{"formula": "ZnAg4Sc5", "sg": "P4/mmm, No. 123", "case": "under uniaxial strain of -3% in the [110] direction", "xc": "HSE06 hybrid DFT", "volume per atom [Å³ per atom]": 19.7}
{"formula": "AlMnB", "sg": "C2/m, No. 12", "case": "+1.2% (001) biaxial strain", "xc": "DFT (PBEsol)", "volume per atom [Å³ per atom]": 10.4}
{"formula": "WCo4Al5", "sg": "P4/mmm", "xc": "r2SCAN meta-GGA", "volume per atom [Å³ per atom]": 12.1}
{"formula": "TaZr4N4", "sg": "I4/m, No. 87", "xc": "SCAN", "volume per atom [Å³ per atom]": 12.9}